DFT results

formula & space group & theory & density [g/cm³] & energy above competing phases [meV/atom] & cohesive energy [eV/atom] & states at Fermi level [per eV per atom] \\
\hline
tetragonal ThHg$_{6}$ & P4/mmm, tetragonal & r2SCAN & 13.22 & 13 & 1.41 & 0.44 \\